DFT results

SrSn(AsO4)2 (C2/m) | HSE06 | volume 14.5 Å³/atom